Task: estimate the PBE against the same mixture result for double perovskite Ba2ScNbO6 (compare: mixture).
Answer: E(compound) − E(competing-phase mixture) in DFT-PBE -75 meV per atom

Task: estimate the PBE against the same mixture result for ordered Ba0.5Sr0.5ThO3 [P21/m] (compare: mixture).
Answer: E(compound) − E(competing-phase mixture) in DFT-PBE 35 meV per atom

Q: What does PBE against the same mixture give for Cu2Mn3O8 [C2/m] (compare: mixture)?
A: The E(compound) − E(competing-phase mixture) in DFT-PBE is 15 meV per atom.

Q: What does PBE against the same mixture give for tetragonal RbCrF3 perovskite (compare: mixture)?
A: The E(compound) − E(competing-phase mixture) in DFT-PBE is 111 meV per atom.

Q: What does PBE against the same mixture give for Bi2Ge3Te6 [R-3m] (compare: mixture)?
A: The E(compound) − E(competing-phase mixture) in DFT-PBE is 9 meV per atom.

Task: estimate the PBE against the same mixture result for TlLuSe2 [R-3m] (compare: mixture).
Answer: E(compound) − E(competing-phase mixture) in DFT-PBE -60 meV per atom

Q: What does PBE against the same mixture give for BaBiAlS4 [P21/c] (compare: mixture)?
A: The E(compound) − E(competing-phase mixture) in DFT-PBE is 44 meV per atom.

Task: estimate the PBE against the same mixture result for Rb3Sc2CrO6 [C2/m] (compare: mixture).
Answer: E(compound) − E(competing-phase mixture) in DFT-PBE 93 meV per atom

Q: What does PBE against the same mixture give for BaZn2 [Imma] (compare: mixture)?
A: The E(compound) − E(competing-phase mixture) in DFT-PBE is 4 meV per atom.

Task: estimate the PBE against the same mixture result for Y3Pd4Si4 [Immm] (compare: mixture).
Answer: E(compound) − E(competing-phase mixture) in DFT-PBE 27 meV per atom

Task: estimate the PBE against the same mixture result for scheelite-type NaIO4 [I41/a] (compare: mixture).
Answer: E(compound) − E(competing-phase mixture) in DFT-PBE 129 meV per atom

Q: What does PBE against the same mixture give for Zr2AlN MAX phase (compare: mixture)?
A: The E(compound) − E(competing-phase mixture) in DFT-PBE is 24 meV per atom.

Task: estimate the PBE against the same mixture result for LiMgFeH7 [Pmn21] (compare: mixture).
Answer: E(compound) − E(competing-phase mixture) in DFT-PBE 27 meV per atom

Task: estimate the PBE against the same mixture result for Li2MnO2 [P-3m1] (compare: mixture).
Answer: E(compound) − E(competing-phase mixture) in DFT-PBE 153 meV per atom

Q: What does PBE against the same mixture give for Pb2Th3O8 [I4/mmm] (compare: mixture)?
A: The E(compound) − E(competing-phase mixture) in DFT-PBE is 20 meV per atom.

Q: What does PBE against the same mixture give for Li2Fe4S7 [P1] (compare: mixture)?
A: The E(compound) − E(competing-phase mixture) in DFT-PBE is 113 meV per atom.

Task: estimate the PBE against the same mixture result for Y2RuZn3 [R-3m] (compare: mixture).
Answer: E(compound) − E(competing-phase mixture) in DFT-PBE 2 meV per atom

Task: estimate the PBE against the same mixture result for MgRh2H6 [I4/mmm] (compare: mixture).
Answer: E(compound) − E(competing-phase mixture) in DFT-PBE 87 meV per atom

Task: estimate the PBE against the same mixture result for VO [Pmmn] (compare: mixture).
Answer: E(compound) − E(competing-phase mixture) in DFT-PBE 183 meV per atom

Q: What does PBE against the same mixture give for CuNiO2 [P3121] (compare: mixture)?
A: The E(compound) − E(competing-phase mixture) in DFT-PBE is 43 meV per atom.

Q: What does PBE against the same mixture give for PbHfO3 [R3c] (compare: mixture)?
A: The E(compound) − E(competing-phase mixture) in DFT-PBE is 8 meV per atom.

Task: estimate the PBE against the same mixture result for LaNi2SbO6 [P63/m] (compare: mixture).
Answer: E(compound) − E(competing-phase mixture) in DFT-PBE 5 meV per atom

Task: estimate the PBE against the same mixture result for NiZnGe [F-43m] (compare: mixture).
Answer: E(compound) − E(competing-phase mixture) in DFT-PBE 53 meV per atom

Q: What does PBE against the same mixture give for OsGe4P4 [P1] (compare: mixture)?
A: The E(compound) − E(competing-phase mixture) in DFT-PBE is 45 meV per atom.

Task: estimate the PBE against the same mixture result for Li2BaCl4 [I-42m] (compare: mixture).
Answer: E(compound) − E(competing-phase mixture) in DFT-PBE 126 meV per atom

Q: What does PBE against the same mixture give for LaWO3N [Cc] (compare: mixture)?
A: The E(compound) − E(competing-phase mixture) in DFT-PBE is 28 meV per atom.

Q: What does PBE against the same mixture give for NaCu3S2 [P-42m] (compare: mixture)?
A: The E(compound) − E(competing-phase mixture) in DFT-PBE is 38 meV per atom.

Q: What does PBE against the same mixture give for ZnTi(BO3)2 [R-3] (compare: mixture)?
A: The E(compound) − E(competing-phase mixture) in DFT-PBE is 56 meV per atom.

Task: estimate the PBE against the same mixture result for PbLuO2F [Pnma] (compare: mixture).
Answer: E(compound) − E(competing-phase mixture) in DFT-PBE 38 meV per atom

Q: What does PBE against the same mixture give for dehydroxylated pyrophyllite (Al2Si4O11) [P-1] (compare: mixture)?
A: The E(compound) − E(competing-phase mixture) in DFT-PBE is 14 meV per atom.

Q: What does PBE against the same mixture give for Tl2Cu2SnS4 [Ibam] (compare: mixture)?
A: The E(compound) − E(competing-phase mixture) in DFT-PBE is 43 meV per atom.

Q: What does PBE against the same mixture give for Rb2SrHfO4 [P2/c] (compare: mixture)?
A: The E(compound) − E(competing-phase mixture) in DFT-PBE is 37 meV per atom.